intermetallic CaYLi2Sn2 in P-3m1
functional: OFR2
remark: doubtful: it includes the strain energy of another functional's geometry
formation enthalpy: -0.66 eV atom⁻¹

magnesium zinc hafnium oxide MgZnHfO4 in Imma
functional: WC
remark: doubtful: it includes the strain energy of another functional's geometry
formation enthalpy: -2.77 eV atom⁻¹

As3Ga2In2P in F-43m
functional: BEEF-vdW
formation enthalpy: -0.26 eV atom⁻¹

chromium zinc oxide CrZnO2 in R-3m
functional: mBEEF
remark: doubtful: it includes the strain energy of another functional's geometry
formation enthalpy: -1.69 eV atom⁻¹

lanthanum copper nitride La2CuN3 in Immm
functional: DFT (r2SCAN)
formation enthalpy: -0.89 eV atom⁻¹

Ag2BaSe3SnTe in P1
functional: DFT (PBEsol)
formation enthalpy: -0.65 eV atom⁻¹

BaCaFeSe6Sr in P4_2/mmc
functional: DFT (PBEsol)
formation enthalpy: -1.04 eV atom⁻¹

intermetallic PdPt5 in C2/m
functional: DFT (r2SCAN)
remark: doubtful: it includes the strain energy of another functional's geometry
formation enthalpy: -0.01 eV atom⁻¹

Al2In2S3Se in C2/m
functional: DFT (r2SCAN)
remark: doubtful: it includes the strain energy of another functional's geometry
formation enthalpy: -0.92 eV atom⁻¹

intermetallic WRh3 in Pm-3m
functional: WC
remark: doubtful: it includes the strain energy of another functional's geometry
formation enthalpy: -0.25 eV atom⁻¹

TiSe2 in R-3m
functional: rev-vdW-DF2
formation enthalpy: -1.15 eV atom⁻¹

niobium cobalt iridium silicide Nb2CoIrSi2 in P-4m2
functional: SevenNet-0 (machine-learned potential)
formation enthalpy: -0.49 eV atom⁻¹

Ge3Si2C in Cm
functional: DFT (r2SCAN)
formation enthalpy: 0.26 eV atom⁻¹

intermetallic Nb2Os3Co in R-3m
functional: MACE-MPA-0 (machine-learned potential)
formation enthalpy: -0.10 eV atom⁻¹

In3Al3Sb4As2 in P3m1
functional: DFT (PBEsol)
formation enthalpy: -0.13 eV atom⁻¹

intermetallic Sc2Cu2Ga in P4/mbm
functional: DFT (PBEsol)
formation enthalpy: -0.39 eV atom⁻¹